compound & space group & system & theory & remark & result \\
\hline
NaCoCl3 & Cmc21 & - & r²SCAN+D3(BJ) & - & formation enthalpy -1.46 eV per atom \\
PtRuTa$_{2}$ & Cmmm & at the lattice parameters of V$_{2}$RuPt & GGA-PBEsol & - & N(E) within ~0.4 eV of E$_{F}$ 0.566 states/eV per atom \\
PtSnHfTe$_{6}$ & P3m1 & - & rev-vdW-DF2 & - & atomic volume 29.2 Å3/atom \\
Ni$_{5}$RuSi$_{6}$ & Pmm2 & - & mBEEF & - & formation enthalpy -0.44 eV per atom \\
VLaSrO$_{4}$ & I4mm & - & BLYP & - & net spin moment 0.28 Bohr magnetons per atom \\
NS$_{2}$ & P4$_{2}$nm & at p = 8 GPa & MACE-MPA-0+D3(BJ) (machine-learned potential) & - & atomic volume 15.4 Å3/atom \\
MgZr$_{2}$N & Cmcm & - & MACE-MPA-0 (machine-learned potential) & without LO-TO splitting & highest Γ-point phonon frequency 441 cm⁻¹ \\
V & Im-3m & biaxially strained by -2% in the (111) plane & TM & - & N(E) within ~0.2 eV of E$_{F}$ 1.773 states/eV per atom; average v$_{F}$ 3.867 10⁵ m/s; E(ε) − E(0) 3.196 meV/atom; average of the two in-plane principal stresses (tension taken as positive) -3.251 GPa \\
Ti$_{5}$Si & R32 & at p = 5 GPa & PET-MAD-S 1.6 (machine-learned potential) & - & atomic volume 15.5 Å3/atom \\
Ni$_{2}$PdCo$_{3}$ & P2/m & - & GGA-PBEsol & - & net spin moment 1.15 Bohr magnetons per atom \\
Hg$_{2}$Cd$_{2}$SeTe$_{3}$ & Amm2 & - & GGA-PBEsol & - & formation enthalpy -0.28 eV per atom \\
Nb$_{2}$La$_{2}$BaO$_{9}$ & I4/mmm & - & MACE-MPA-0+D3(BJ) (machine-learned potential) & - & atomic volume 14.4 Å3/atom \\
CoCuK$_{2}$H$_{6}$ & P-3m1 & - & GGA-PBEsol & - & formation enthalpy -0.24 eV per atom \\
GaAl$_{2}$Zn$_{3}$Au$_{3}$Ta$_{3}$ & P-1 & - & PET-OMat-S (machine-learned potential) & - & atomic volume 16.3 Å3/atom \\
Ga3AlSe3S & P3m1 & +0.75% biaxial strain in the (0001) plane & HSE06+D3 & - & computed direct band gap 2.082 eV; E(ε) − E(0) 0.813 meV/atom; average of the two in-plane principal stresses (tension taken as positive) 0.901 GPa \\
Ga$_{2}$CuAg$_{2}$ & I4mm & - & GGA-PBEsol & - & formation enthalpy -0.02 eV per atom \\
IrRu$_{5}$W$_{2}$ & Amm2 & - & GGA-PBEsol & - & bulk elastic modulus 350 GPa \\
CoCr$_{3}$ & Pm-3n & uniaxial [001] strain of -1.6% & DFT-LDA & doubtful & atomic volume 10.5 Å3/atom \\
GaNiMg$_{2}$O$_{6}$ & R3 & - & SevenNet-l3i5 (machine-learned potential) & - & bulk elastic modulus 157 GPa \\
Cu$_{4}$Co$_{3}$Ta$_{3}$ & P3m1 & - & r2SCAN meta-GGA & - & net spin moment 0.52 Bohr magnetons per atom \\
Zr6Al2PN & C2/m & - & r2SCAN meta-GGA & - & atomic volume 19.0 Å3/atom \\
NbTe$_{4}$W & - & two-dimensional structure, uniaxial ΔL/L$_{0}$ = +1% along the in-plane direction orthogonal to a shortest lattice vector & WC & - & WF 5.04 eV \\
CsNO$_{2}$ & P3$_{1}$21 & - & rMS-RPBEl & - & atomic volume 24.4 Å3/atom \\
La5ZnPb3 & P63/mcm & - & r2SCAN meta-GGA & - & atomic volume 32.4 Å3/atom \\